At the LDA level, HfSnCl8 (hafnium tin chloride) (#3) (remark: doubtful) shows a hole effective mass (harmonic mean over directions) of 2.404 m0.

At the rev-vdW-DF2 level, Al2InGa9N12 (aluminum indium gallium nitride) (#8) shows a hole effective mass (harmonic mean over directions) of 0.442 m0.

According to r2SCAN+D3(BJ), InGaO3 (R3c) has a hole effective mass (harmonic mean over directions) of 1.526 m0 and a ΔH_mix relative to In2O3 (R-3c) and Ga2O3 (R-3c) of 19.36 meV per atom.

At the r²SCAN level, a sheet of SnPtS4 (C2/m) (1 layer) shows a hole effective mass (harmonic mean over directions) of 0.471 m0.

At the LDA level, In3Se2S (#8) (remark: doubtful: the gap is so narrow that the bands may be inverted) shows a hole effective mass (harmonic mean over directions) of 0.092 m0.

According to PW91, K4Ag2AsP (#38) has a hole effective mass (harmonic mean over directions) of 1.784 m0.

According to rev-vdW-DF2, BiSb3Se2Te4 (Pm) (remark: doubtful: the gap is so narrow that the bands may be inverted) has a hole effective mass (harmonic mean over directions) of 0.241 m0.

At the vdW-DF-C09 level, a sheet of Sn3GeS4Se4 (P3m1) (1 layer) shows a hole effective mass (harmonic mean over directions) of 0.718 m0.

According to PBE, ordered Mg3Sb1.5As0.5 (#8) (remark: doubtful: the gap is so narrow that the bands may be inverted) has a hole effective mass (harmonic mean over directions) of 0.142 m0.

At the LDA level, a 2D sheet of Sn3Ge5S4Se4 (#6) (2-layer) shows a hole effective mass (harmonic mean over directions) of 0.456 m0.

At the PBEsol+D3 level, SnCN2H5I2Br (#6) shows a hole effective mass (harmonic mean over directions) of 0.161 m0.

According to PBEsol, Sn2GeSiO8 (#44) has a hole effective mass (harmonic mean over directions) of 1.350 m0, a VRH shear modulus G of 97.57 GPa and a VRH Young's modulus of 253.2 GPa.

At the PBE level, a 2D sheet of ordered SnSe0.25S0.75 (#6) (2-layer) shows a hole effective mass (harmonic mean over directions) of 0.244 m0.

According to PBE, Rb2KAuO (rubidium potassium gold oxide) (#123) (remark: doubtful: the gap is so narrow that the bands may be inverted) has a hole effective mass (harmonic mean over directions) of 1.679 m0.

According to GLLB-SC, 2H-MoTe2 (#194) (remark: doubtful) has a hole effective mass (harmonic mean over directions) of 1.513 m0.

At the r2SCAN+D3(BJ) level, a 2D sheet of ZrSSe (#156) (3-layer) shows a hole effective mass (harmonic mean over directions) of 0.243 m0.